Calculated properties

## rhombohedral Nb4HfC5 (#166)
r²SCAN results
formation energy per atom: -0.8 eV atom⁻¹

## tetragonal IrPbBaGe2 (#107)
HSE06 results
formation energy per atom: -0.5 eV atom⁻¹

## cubic PtTi3 (#223)
LDA results
remark: doubtful: it includes the strain energy of another functional's geometry
formation energy per atom: -0.7 eV atom⁻¹

## cubic Cu3Cr (#221)
r²SCAN results
remark: not the ground state
formation energy per atom: 0.2 eV atom⁻¹

## rhombohedral AuPd2V (#166)
RPA@r2SCAN results
formation energy per atom: -0.2 eV atom⁻¹

## cubic PtLi2Cl6 (#225)
rSCAN results
remark: doubtful: it includes the strain energy of another functional's geometry
formation energy per atom: -1.1 eV atom⁻¹

## monoclinic SnSc6GeO4 (#12)
HSE06 results
remark: doubtful: it includes the strain energy of another functional's geometry
formation energy per atom: -2.1 eV atom⁻¹

## C7H5Sb (Pc)
r2SCAN+D3(BJ) results
formation energy per atom: 0.3 eV atom⁻¹